Calculated properties

SG4 predicts that Zr$_{2}$InMg in P4/mmm, No. 123 has a lowest Γ-point phonon frequency excluding acoustic modes (imaginary reported as negative) of 110.7 cm⁻¹.

WC gives MoVN in P3m1, No. 156 an E$_{f}$ of -0.7 eV atom⁻¹.